Computed values

Na₃PN₂O₆ (space group Imm2) | PBEsol | density 2.191 g/cm3 | mean nearest-neighbour (NN) spacing 1.611 Å | unit cell dimension a 5.581 Å | cell length b 10.50 Å | c 5.793 Å | average distance between N and its 2 nearest neighbours 1.268 Å
Sr7CaIn2Bi2 (space group Fmm2) | r2SCAN | density 4.480 g/cm3 | mean nearest-neighbour (NN) spacing 3.366 Å | unit cell dimension a 10.48 Å | cell length b 10.49 Å | c 17.54 Å | average distance between Ca and its 12 nearest neighbours 3.722 Å
Sr₂SbVO₆ (space group Pm) | PBE | density 4.574 g/cm3 | mean nearest-neighbour (NN) spacing 2.012 Å | unit cell dimension a 3.749 Å | cell length b 6.233 Å | c 7.147 Å | lattice parameter β (conventional cell) 105.2 °
NaLiO (space group F4̄3m) | PBEsol | density 2.225 g/cm3 | mean nearest-neighbour (NN) spacing 2.233 Å | average distance between Na and its 4 nearest neighbours 2.233 Å | average distance between Li and its 4 nearest neighbours 2.233 Å
BaCaCu₄O₄ (space group I4̄m2) | r2SCAN | density 5.494 g/cm3 | mean nearest-neighbour (NN) spacing 1.958 Å | unit cell dimension a 5.551 Å | c 9.724 Å | average distance between Ca and its 2 nearest neighbours 2.283 Å | average distance between Ba and its 2 nearest neighbours 2.583 Å
Cu₃AgIn₄S₈ (space group C2) | PBEsol | density 4.891 g/cm3 | mean nearest-neighbour (NN) spacing 2.329 Å | unit cell dimension a 7.826 Å | cell length b 11.17 Å | c 7.881 Å | lattice parameter β (conventional cell) 90.17 °
CoRh2O4 (space group Fd-3m) | PBEsol | density 7.268 g/cm3 | mean nearest-neighbour (NN) spacing 1.971 Å | unit cell dimension a 8.438 Å | average distance between Co and its 4 nearest neighbours 1.941 Å; vs expt.: a = 8.495 Å (spinel)
FeNiO₂ (space group P4/mmm) | PBE | density 6.225 g/cm3 | mean nearest-neighbour (NN) spacing 2.106 Å | average distance between Fe and its 6 nearest neighbours 2.138 Å | average distance between Ni and its 6 nearest neighbours 2.138 Å
K₆SO₅ (space group P31m) | PBE | density 2.295 g/cm3 | mean nearest-neighbour (NN) spacing 2.179 Å | unit cell dimension a 7.428 Å | c 5.248 Å | average S nearest-neighbor distance 1.694 Å | average O nearest-neighbor distance 1.574 Å
Zr4CN3 (space group Pm-3m) | PBE | density 7.040 g/cm3 | mean nearest-neighbour (NN) spacing 2.312 Å | unit cell dimension a 4.623 Å | average distance between N and its 6 nearest neighbours 2.312 Å | average distance between C and its 6 nearest neighbours 2.312 Å
Ag₂Ni₂Cd₃Sn₃ (space group Pm) | PBE | density 8.296 g/cm3 | mean nearest-neighbour (NN) spacing 2.702 Å | unit cell dimension a 5.546 Å | cell length b 4.530 Å | c 8.178 Å | lattice parameter β (conventional cell) 90.22 °
ordered KI₀.₅Cl₀.₅ (space group P4/mmm) | PBEsol | density 2.651 g/cm3 | mean nearest-neighbour (NN) spacing 3.352 Å | average distance between I and its 6 nearest neighbours 3.352 Å | average distance between Cl and its 6 nearest neighbours 3.352 Å
HfTiO4 (space group P4/nbm) | PBE | density 7.601 g/cm3 | mean nearest-neighbour (NN) spacing 1.930 Å | unit cell dimension a 5.090 Å | c 4.897 Å | average distance between Ti and its 4 nearest neighbours 1.877 Å; vs expt.: HfTiO4 (Pbcn): density = 7.21 g/cm³
Cd₄HgTe₂Se₃ (space group Cm) | r2SCAN | density 6.029 g/cm3 | mean nearest-neighbour (NN) spacing 2.698 Å | unit cell dimension a 23.20 Å | cell length b 4.475 Å | c 6.295 Å | lattice parameter β (conventional cell) 105.7 °
YScAlN3 (space group C2/c) | PBE | density 4.772 g/cm3 | mean nearest-neighbour (NN) spacing 2.145 Å | unit cell dimension a 5.633 Å | cell length b 9.550 Å | c 5.616 Å | lattice parameter β (conventional cell) 110.9 °
ordered Al₀.₅Ga₀.₅F₃ (space group R3̄) | PBE | density 3.645 g/cm3 | mean nearest-neighbour (NN) spacing 1.839 Å | unit cell dimension a 5.068 Å | c 12.95 Å | average distance between Ga and its 6 nearest neighbours 1.919 Å | average distance between Al and its 6 nearest neighbours 1.828 Å